DFT results

* Al3AuPt (P3m1), wavelength: 633, thickness: 10: r2SCAN+rVV10, from the optical spectrum plasma energy of the free electrons 5.14 eV
* niobium indium carbide MAX phase (P63/mmc), wavelength: 633, thickness: 10: r2SCAN, from the optical spectrum plasma energy of the free electrons 4.24 eV
* NiAs-type SnCu, wavelength: 633, thickness: 10: r2SCAN+rVV10, from the optical spectrum plasma energy of the free electrons 8.29 eV
* CsCl-type CoTi, wavelength: 633, thickness: 10: r2SCAN, from the optical spectrum plasma energy of the free electrons 4.73 eV
* OsMgSi (P4/nmm), wavelength: 633, thickness: 10: r2SCAN, from the optical spectrum plasma energy of the free electrons 3.37 eV
* ReNbTaB (Amm2), wavelength: 633, thickness: 10: r2SCAN, from the optical spectrum plasma energy of the free electrons 3.42 eV
* Ni2YGe2 (I4/mmm), wavelength: 633, thickness: 10: r2SCAN, from the optical spectrum plasma energy of the free electrons 4.97 eV